- Sn$_{3}$PbS$_{2}$Se$_{2}$, freestanding sheet: PBEsol mixing energy relative to isostructural Sn$_{2}$SSe and Pb$_{2}$SSe sheets 6.546 meV atom⁻¹
- SnPbSSe, sheet: PBE (remark: doubtful: it includes the strain energy of another functional's geometry) mixing energy relative to isostructural Sn$_{2}$SSe and Pb$_{2}$SSe sheets -1.947 meV atom⁻¹
- SnPb$_{3}$S$_{2}$Se$_{2}$, freestanding sheet: LDA (remark: doubtful: it includes the strain energy of another functional's geometry) mixing energy relative to isostructural Sn$_{2}$SSe and Pb$_{2}$SSe sheets 4.220 meV atom⁻¹